According to transition-state theory on r2SCAN+rVV10, one HCl molecule in amorphous GeS2 (at one cell's bottleneck, centred 2.34 Å from the nearest atom of the undisturbed glass, closest contact H to S 2.69 Å) (remark: not checked against measurements; a learned potential made the glass; for the intact gas, which may also react with the glass; the top is approximate, as no saddle converged; uncertain by an order of magnitude or more; a real film may be far more permeable) has a decadic logarithm of the gas permeability coefficient in mol·m⁻¹·s⁻¹·Pa⁻¹ for that cell at infinite dilution and 200 °C of -19.5 and a decadic logarithm of the gas permeability coefficient in mol·m⁻¹·s⁻¹·Pa⁻¹ for that cell at infinite dilution and 400 °C of -18.1.